Computed values

1. H4Np2S (R-3m): r²SCAN volume 13 Å³ per atom
2. In3Mg4 (P63/m): r²SCAN colour CIELAB (L*) 96, colour CIELAB (a*) 0.00, colour CIELAB (b*) 0.00, colour CIELAB (C*) 0.00
3. K4Au6S5 (P-62c): r2SCAN+rVV10 bulk over shear modulus 2.88, longitudinal sound speed 2.48 km/s, transverse sound speed 1.21 km/s, mean sound speed 1.36 km/s, Debye temperature 137 K, minimum lattice thermal conductivity 0.31 W/(m K)
4. BaF7VZn (P21/c): r2SCAN+U distance to the next valence band of its spin 0.00 eV, distance to the valence top of the other spin 2.16 eV
5. CaInSrZn (F-43m): r²SCAN colour CIELAB (L*) 80, colour CIELAB (a*) -2, colour CIELAB (b*) -6, colour CIELAB (C*) 6
6. BHKO9P2V (P-1): r2SCAN+U elastic constant (C45) -2.9 GPa, elastic constant (C46) -4.9 GPa, elastic constant (C56) -7.6 GPa
7. NScTi (Pnma): r²SCAN mean Bader charge (Sc) 1.45 e, mean Bader charge (Ti) 0.56 e, mean Bader charge (N) -2.01 e
8. B2CaLaNi2Pt6 (Cmmm): r²SCAN electrons per atom (filled shells, Pt 5d) 8.9, band centre from the Fermi level (filled shells, Pt 5d) -4.04 eV, electrons per atom (filled shells, B 2p) 2.6, band centre from the Fermi level (filled shells, B 2p) -5.44 eV
9. Mo5Ta (Cmmm): r²SCAN states at the Fermi level per eV per atom of its element (Ta 5d) 0.25, states at the Fermi level per eV per atom of its element (Mo 4d) 0.42
10. Ta2MnFeIr2Zn2 (P-4m2): r²SCAN mean Bader basin volume (Ta) 13.5 Å³, mean Bader basin volume (Mn) 12.0 Å³, mean Bader basin volume (Fe) 12.1 Å³, mean Bader basin volume (Ir) 21.1 Å³, mean Bader basin volume (Zn) 11.6 Å³
11. Li2MgO4Zr (I-4m2): r2SCAN shifted to the HSE06 gap refractive index at long wavelengths 1.87, electronic permittivity 3.50, refractive index at 589 nm 1.90, birefringence at long wavelengths 0.076, birefringence at 589 nm 0.081, Abbe number 44
12. Zr3Si (Pnma): r²SCAN absorption of a small sphere in water (400 to 700 nm) 15 μm²/μm³, absorption of a small sphere in water (700 to 1350 nm) 4.9 μm²/μm³
13. Ag2BaGaZn (Imm2): r²SCAN nearest neighbours (Ag–Zn) 2.63 Å, nearest neighbours (Zn–Ga) 2.65 Å, nearest neighbours (Ba–Ag) 3.52 Å
14. NbSc6Te2 (P-62m): r²SCAN shear modulus 36.4 GPa, Young's modulus 91.9 GPa, Poisson ratio 0.26, density 4.88 g/cm³, hydrostatic bulk modulus 63.1 GPa, universal anisotropy index 0.50
15. GeSmTi (I4/mmm): r²SCAN resistivity times mean free path along worst axis 60.9 ×10⁻¹⁶ Ω m², spin polarisation of current 68 %
16. AgAlP2S6 (Fdd2): r²SCAN elastic constant (C44) 21.6 GPa, elastic constant (C55) 8.0 GPa, elastic constant (C66) 20.1 GPa